alpha-GaN, substitutional Sb impurity at the N site, charge +2, spin 1, about C1 symmetry, nucleus: Ga with 3 N at 1.89 to 1.92 Å and 1 Sb at 2.47 Å, 2.47 Å from the atom with the most spin / HSE06 (remark: the ground state is unsure) / ⁶⁹Ga quadrupolar coupling constant C_Q 46.4 MHz / asymmetry parameter η 0.24 / ∫(ρ↑ − ρ↓) dV over the atom's Voronoi cell 0.068 electrons / l = 0 projected spin population in the atom's PAW sphere -0.004 electrons / p-orbital spin population in the atom's PAW sphere 0.027 electrons / d-orbital spin population in the atom's PAW sphere 0.015 electrons
third transition state in the aqueous cleavage of the Ge-Ge bond of GeF3-GeH3 (a cluster model of germanium) by F⁻, 3 further explicit waters, etchant at 1 mol/L, associative path; at this point: Ge-Ge breaks and H transfer / ωB97M-V/SMD//B3LYP-D4 / WBI(Ge–Ge_leaving) 0.07 / IAO charge on the central Ge atom 1.89 e / partial charge on the leaving germanium from intrinsic atomic orbital analysis -0.40 e
amorphous Si3N4 with 4.3 NH2 and 4.3 NH per nm², reaction Mo(CO)6 → MoC6O6(NH2)* (in which the surface's Si-N bond parts, with what it took from the surface in brackets) at a full inhibitor layer of hexafluoroacetylacetone (enol) (bound by Hhfac + NH2* → C5HO2F6* + NH3; 1.7 per nm²), 1.16 nm² cell, gas at 10 Pa / transition-state theory on HSE06-D3(BJ)//r2SCAN+rVV10 (remark: not checked against measurements; its edge-sharing tetrahedra may be unusually reactive; one patch of a glass that a learned potential made; the slab has a lower form; with estimated vibrations) / base-10 logarithm of the unimolecular rate constant from the adsorbed state in s⁻¹ at 250 °C -3.8
single Zr atom on suspended monolayer h-BN with a six-atom nanopore (one ring missing), 6 rim atoms each saturated by one H / rev-vdW-DF2 on r2SCAN+rVV10 geometries (remark: the same calculation in r2SCAN+rVV10 missed its lab check) / binding strength at the deepest site, measured from the isolated atom (positive if bound) 1.56 eV / penetration transition-state energy vs. free atom -1.32 eV / lowest-energy-site energy with respect to an adatom on the pristine monolayer -0.47 eV / energy difference between the penetration transition state and an adatom on the pristine sheet, positive if the transition state is higher -0.23 eV
reactant complex of the gas-phase oxidative addition MoCp2 + SiH4 → MoH(SiH3)Cp2, total spin 1 / PBE0-D3(BJ)//ωB97X-D3(BJ) (remark: not checked against measurements) / enthalpy minus the summed enthalpies of the isolated reactants, all at 298 K -10.9 kJ mol⁻¹
Al-O bond-breaking reaction in wet etching of Al silicate by aqueous HF (cluster model Al(OH)₂(H₂O)-OSi(OH)₃), 3 added explicit waters, c(etchant) = 1 mol/L, via initial addition of the new group to the metal / PBE0-D3(BJ)/SMD//B3LYP-D4 (remark: this method missed its lab check; the change with temperature is unreliable; the metal has fewer neighbors than in many solids, so may react far more easily than its film; the metal may hold too few waters; ωB97M-V's barriers on metals are below measured ones; forms with a further bridge, which can be much lower, were left out) / log10 of the reaction rate per bond in 1/s from the Eyring equation at 80 °C with 1 M etchant 5.7
(101) face of α-cristobalite (SiO₂) bearing 4.9 chlorine atoms per square nanometer, aniline adsorbed, 1.63 nm² surface unit cell / rev-vdW-DF2//r2SCAN+rVV10 (remark: not checked against measurements) / molecular adsorption energy, E(surface + molecule) − E(surface) − E(molecule) -0.38 eV
Hf-for-Zr substitution at the (010)-plane 180° ferroelectric domain wall in o-phase (Pca2_1) ZrO₂, tetragonal order parameter of equal sign on both sides, polar layers in registry, charge q = 0, defect at (0, 0, 0) referred to the nonpolar parent cell, 54 Å² of wall per defect / HSE06 on r2SCAN+rVV10 geometries (remark: not checked against measurements) / binding energy between defect and domain wall, E_b > 0 for attraction -0.005 eV / absolute energy difference between the two domains 0.003 eV